First-principles data

- W(110) (clean surface), surface W atom (bonded to H and 10 W, and to Si of the adsorbate; level with the adsorbate-free surface's top heavy atom) beside reacted SiH2Cl2 (split into SiH2 (on W) and 2 × Cl (on W)), surface coverage 0.88 nm⁻²: RPBE ΔSCF on r²SCAN+rVV10 geometries (remark: its lab check passed, but had no case like this; other products may be lower) tungsten 4f7/2 electron binding energy below the Fermi level after calibration against a single experimental peak 31.11 eV, XPS chemical shift of W 4f7/2 from the substrate component -0.28 eV